r²SCAN gives hexagonal Ta2AuAl3 (P63/mmc) a volume of 16 A^3/atom.
r2SCAN+U predicts that monoclinic CuFeV4O12 (C2) has a volume of 13 A^3/atom.
r²SCAN predicts that trigonal Li2TiN2 (P-3m1) has a volume of 9 A^3/atom.
r²SCAN gives orthorhombic Ca2BN (Pnma) a volume of 18 A^3/atom.